{"compound": "monoclinic Ca5Rh2Zn5", "space_group": "C2/m", "method": "r²SCAN", "real part of the relative permittivity at 633 nm": -5.6, "imaginary part of the dielectric function at 633 nm": 12}
{"compound": "tetragonal BaCd2Ge2", "space_group": "I4/mmm", "method": "r²SCAN", "real part of the relative permittivity at 633 nm": 3.4, "imaginary part of the dielectric function at 633 nm": 19}
{"compound": "monoclinic B2Pt5", "space_group": "C2/c", "method": "r²SCAN", "real part of the relative permittivity at 633 nm": -4.6, "imaginary part of the dielectric function at 633 nm": 19}
{"compound": "tetragonal Si2YZn2", "space_group": "I4/mmm", "method": "r²SCAN", "real part of the relative permittivity at 633 nm": -6.3, "imaginary part of the dielectric function at 633 nm": 23}
{"compound": "tetragonal MnMo2NSn", "space_group": "P4/mmm", "method": "r²SCAN", "real part of the relative permittivity at 633 nm": -2.6, "imaginary part of the dielectric function at 633 nm": 23}
{"compound": "monoclinic BaGePt2Sb", "space_group": "P21/m", "method": "r²SCAN", "real part of the relative permittivity at 633 nm": -6.4, "imaginary part of the dielectric function at 633 nm": 12}
{"compound": "monoclinic CuNNi4", "space_group": "C2/c", "method": "r²SCAN", "real part of the relative permittivity at 633 nm": -4.2, "imaginary part of the dielectric function at 633 nm": 19}
{"compound": "CoBe5", "space_group": "F-43m", "method": "r²SCAN", "real part of the relative permittivity at 633 nm": 9.0, "imaginary part of the dielectric function at 633 nm": 16}
{"compound": "orthorhombic BaIn3Mg3", "space_group": "Pmmn", "method": "r²SCAN", "real part of the relative permittivity at 633 nm": -4.4, "imaginary part of the dielectric function at 633 nm": 34}
{"compound": "tetragonal AgRh2Sr5", "space_group": "I4/mcm", "method": "r²SCAN", "real part of the relative permittivity at 633 nm": -2.1, "imaginary part of the dielectric function at 633 nm": 15}
{"compound": "Sr2Ge2Bi", "space_group": "P4/mbm", "method": "r2SCAN+rVV10", "real part of the relative permittivity at 633 nm": -1.2, "imaginary part of the dielectric function at 633 nm": 21}
{"compound": "Hf3NiRhPdAl3", "space_group": "P-6", "method": "r²SCAN", "real part of the relative permittivity at 633 nm": 4.7, "imaginary part of the dielectric function at 633 nm": 24}
{"compound": "tetragonal Cu3Hf5", "space_group": "P4/mmm", "method": "r²SCAN", "real part of the relative permittivity at 633 nm": 2.6, "imaginary part of the dielectric function at 633 nm": 15}
{"compound": "tetragonal PtRh2Ru", "space_group": "I-4m2", "method": "r²SCAN", "real part of the relative permittivity at 633 nm": -29, "imaginary part of the dielectric function at 633 nm": 34}
{"compound": "tetragonal Fe5HfTa4", "space_group": "P4/mmm", "method": "r²SCAN", "real part of the relative permittivity at 633 nm": 8.6, "imaginary part of the dielectric function at 633 nm": 25}
{"compound": "orthorhombic InPd6Sc5", "space_group": "Immm", "method": "r²SCAN", "real part of the relative permittivity at 633 nm": -4.1, "imaginary part of the dielectric function at 633 nm": 6.5}
{"compound": "tetragonal Ca2Ge3Ir4Mg", "space_group": "P-4m2", "method": "r²SCAN", "real part of the relative permittivity at 633 nm": 2.1, "imaginary part of the dielectric function at 633 nm": 18}
{"compound": "tetragonal Ca2MgRh4Sb3", "space_group": "P-4m2", "method": "r²SCAN", "real part of the relative permittivity at 633 nm": -2.9, "imaginary part of the dielectric function at 633 nm": 16}
{"compound": "trigonal Mg3Pd4Sc2", "space_group": "P-3m1", "method": "r²SCAN", "real part of the relative permittivity at 633 nm": -4.5, "imaginary part of the dielectric function at 633 nm": 8.0}
{"compound": "tetragonal CaPt2Zn4", "space_group": "P42/mnm", "method": "r²SCAN", "real part of the relative permittivity at 633 nm": -8.4, "imaginary part of the dielectric function at 633 nm": 18}
{"compound": "rhombohedral AgAl2Zn4", "space_group": "R-3m", "method": "r²SCAN", "real part of the relative permittivity at 633 nm": -46, "imaginary part of the dielectric function at 633 nm": 21}
{"compound": "cubic GeMnRuV", "space_group": "F-43m", "method": "r²SCAN", "real part of the relative permittivity at 633 nm": 22, "imaginary part of the dielectric function at 633 nm": 47}
{"compound": "hexagonal AuInPd6", "space_group": "P-6m2", "method": "r²SCAN", "real part of the relative permittivity at 633 nm": -8.4, "imaginary part of the dielectric function at 633 nm": 17}
{"compound": "tetragonal Al14Ni", "space_group": "P42/mnm", "method": "r²SCAN", "real part of the relative permittivity at 633 nm": -49, "imaginary part of the dielectric function at 633 nm": 26}